Simulation summary

According to vdW-DF2, KGaGeS4 [I-4] has a formation energy of -0.9 eV per atom.

At the BEEF-vdW level, InTaO4 [C2/m, monoclinic] shows a formation energy of -2.4 eV per atom.